{"compound": "MgO", "space_group": "Fm-3m", "system": "interstitial Au", "method": "r2SCAN", "remark": "the spin is unsure; a lower state may be missing", "on-site magnetic moment of Au in the 0 charge state, integrated over the PAW sphere [Bohr magnetons]": 0.18}